Simulation summary

transition-state theory on r2SCAN+rVV10 gives the reaction O-H* + HfCl4 → O-HfCl3* + HCl at a full inhibitor layer of butanethiol (bound by BuSH + OH* → C4H9S* + H2O; 3.8 per nm²) on hydroxylated monoclinic HfO₂(1̄11) slab with a terminal OH density of 2.3 nm⁻² and a bridging OH density of 2.3 nm⁻² (1.31 nm² periodic slab, gas held at 10 Pa) (remark: not checked against measurements; from a constrained structure, not a true saddle; the true top may be higher; with estimated vibrations) a log10 of the frequency factor for reaction of the adsorbed molecule in s⁻¹ at 250 °C of 13.1 and a base-10 logarithm of the unimolecular rate constant from the adsorbed state in s⁻¹ at 250 °C of -2.3.